GGA-PBEsol gives the (100) surface of RbKS [Pnma] (12.2 Å film) an ionization potential of 2.6 eV.
HSE predicts that a (100)-oriented slab of dinickel silicide (Ni<sub>2</sub>Si) (about 8 Å thick, with Pt for the outermost Ni) has a density of states within about 0.2 eV of the Fermi level of 0.211 states/eV per atom.
LDA predicts that Y<sub>3</sub>Sb [P1, triclinic] has a density of states within about 0.4 eV of the Fermi level of 1.368 states/eV per atom.
PET-OMat-S (machine-learned potential) gives Ca<sub>3</sub>LaRh<sub>4</sub>Sn<sub>8</sub> [Cm, monoclinic] a formation energy of -0.7 eV per atom.
PET-OMat-S (machine-learned potential) gives a neutral cadmium antisite on the sulfur site (next to 1 Be) in BeCd<sub>3</sub>S<sub>2</sub>Te<sub>2</sub> [R3m, rhombohedral] (32-atom cell, from the pure elements) a formation energy of 3.8 eV.
HSE gives a neutral scandium-site vacancy (7-fold site) in Sc<sub>3</sub>Ge<sub>4</sub> [Cmcm, orthorhombic] (42-atom cell) a density of states within about 0.4 eV of the Fermi level of 0.330 states/eV per atom.
HSE gives the (010) surface of MgCdSSe [Pmc21] (14.4 Å film) a surface energy of 0.4 J/m².
GGA-PBEsol gives AgCu4 [P4/mmm] a density of states within about 0.2 eV of the Fermi level of 0.305 states/eV per atom.
GGA-PBEsol predicts that uranium-site tantalum in Ba<sub>3</sub>UAgS<sub>6</sub> [R-3c, rhombohedral] (1 in 4) has a substitution energy of 1.2 eV.
HSE predicts that a neutral Ni-on-Ge antisite in InNiGe [F-43m] (24-atom cell, from the pure elements) (remark: doubtful: it includes the strain energy of another functional's geometry) has a formation energy of 1.1 eV.
When Ta2O5 (phase not stated) is measured, the band gap is 4.1 eV (approximate value). r2SCAN+D3(BJ) predicts that ditantalum pentoxide (Ta<sub>2</sub>O<sub>5</sub>) [Cmmm, orthorhombic] has a calculated widest gap near the Fermi level of 2.696 eV and a calculated gap between filled and empty levels of 2.696 eV.
GGA-PBEsol gives a neutral O vacancy (site 4 of 4) in Gd3AlO6 [Cmc21] (40-atom cell) a mean outward shift of the defect site's first shell of neighbours of 0.045 Å and a largest shift of a host atom of 0.082 Å.
r²SCAN gives BaCu2InSeS3 [Cm] a volume of 23 Å³ per atom.
HSE gives a Ca<sub>2</sub>MgSe<sub>3</sub>(100) slab [Immm, orthorhombic] (6.1 Å film) a mean distance to the nearest neighbour of 2.789 Å, a distance between the film's outermost nuclei of 4.228 Å and a shortest distance between two atoms of 2.586 Å.
r²SCAN gives copper-site lead (site 1 of 3) in Cu<sub>3</sub>Ga<sub>3</sub>Se<sub>2</sub>Te<sub>4</sub> [C2, monoclinic] (1 in 6) a lattice constant a of 37.27 Å, a lattice constant b of 5.986 Å, a lattice constant c of 5.874 Å, a mean distance from the doped site to its 4 nearest neighbours of 3.019 Å and a change in volume per atom of 5.121 %.
MACE-MPA-0 (machine-learned potential) gives Zr<sub>2</sub>NiAu<sub>3</sub>Al<sub>2</sub> [P3m1, trigonal] a formation energy of -0.6 eV per atom.
GGA-PBEsol gives cadmium-site silver (next to 4 S) in ordered Mg<sub>0.4</sub>Cd<sub>0.6</sub>S<sub>0.8</sub>Te<sub>0.2</sub> [I-4m2, tetragonal] (1 in 15) a calculated widest gap near the Fermi level of 1.147 eV and a calculated gap between filled and empty levels of 0.000 eV.
HSE predicts that strontium calcium orthosilicate (SrCaSiO<sub>4</sub>) [P2<sub>1</sub>/m, monoclinic] has a lattice constant a of 5.469 Å, a lattice constant b of 5.659 Å and a lattice constant c of 6.707 Å.
GGA-PBEsol predicts that Ga4Al6P2Sb3As5 [C2] (remark: doubtful: it relaxed to a cell whose proportions differ from the given one's by over 8%) has a volume of 24 Å³ per atom.
LDA predicts that a Sc<sub>3</sub>AuGa<sub>2</sub>(110) slab [P4/mmm, tetragonal] (4.8 Å film) (remark: doubtful: it includes the strain energy of another functional's geometry) has a surface energy of 1.4 J/m².
r²SCAN gives Ti<sub>8</sub>Al [I4/mmm, tetragonal] a density of states within about 0.2 eV of the Fermi level of 1.105 states/eV per atom.
r2SCAN+D3(BJ) predicts that the (100) surface of InGa3Al2N6 [C2] (14.4 Å film) has an ionization potential of 5.9 eV.
LDA predicts that silicon-site gold in nickel monosilicide (NiSi) [Pmmn, orthorhombic] (1 in 16) (remark: doubtful: it includes the strain energy of another functional's geometry) has a substitution energy of 1.5 eV.
HSE gives a neutral Hf vacancy (15-fold site) in Hf5AlSn2 [C2/c] (32-atom cell, from the pure elements) (remark: doubtful: it includes the strain energy of another functional's geometry) a formation energy of 2.7 eV.
optB88-vdW predicts that a CaZnSn(110) slab [F-43m, cubic] (4.7 Å film) has a calculated band gap of 0.0 eV.
r²SCAN gives Pd7Au [Fm-3m] a density of states within about 0.4 eV of the Fermi level of 1.513 states/eV per atom.
vdW-DF predicts that a neutral interstitial fluorine atom in Mg<sub>2</sub>CdZn<sub>4</sub>O<sub>7</sub> [Cm, monoclinic] (28-atom cell) (remark: doubtful: the moment doesn't fit the electron count, so bands are partly filled on this k-mesh) has a calculated widest gap near the Fermi level of 1.668 eV and a calculated gap between filled and empty levels of 0.000 eV.
GGA-PBEsol predicts that a NpCuPO(100) slab [P4/nmm, tetragonal] (7.4 Å film) has a mean distance to the nearest neighbour of 2.214 Å, a distance between the film's outermost nuclei of 5.824 Å and a shortest distance between two atoms of 2.120 Å.
HISS predicts that a MgMnBi<sub>2</sub>S<sub>4</sub>Br<sub>2</sub>(110) slab [C2/m, monoclinic] (11.1 Å film) (remark: not the ground state) has a calculated band gap of 2.8 eV.
r2SCAN+D3(BJ) gives NbSnTeS2Se [Cm] a volume of 26 Å³ per atom.
CAM-B3LYP+SOC gives InGa<sub>5</sub>AlSb<sub>7</sub> [Cm, monoclinic] (close pair) (remark: doubtful: it includes the strain energy of another functional's geometry) an interaction energy of the pair (negative for attraction) of -0.024 eV.
HISS predicts that a HfV<sub>3</sub>In<sub>2</sub>C<sub>2</sub>(11-20) slab [P3m1, trigonal] (6.1 Å film) (remark: doubtful: it includes the strain energy of another functional's geometry) has a surface energy of 2.1 J/m².